DFT results

* amorphous InGaZnO4 with a low mass density of 5.53 g cm⁻³, Zn atom (bonded to 5 O; 2.70 Å from the defect) at interstitial H (charge +1; as a hydroxyl; nearest metals Ga at 2.3 Å, Zn at 2.6 Å, Zn at 2.7 Å, Ga at 2.9 Å and In at 3.1 Å): DFT-r2SCAN (remark: such values missed their lab check; a learned potential made the glass) quadrupole coupling C_Q of ⁶⁷Zn -27.9 MHz, field-gradient asymmetry η 0.70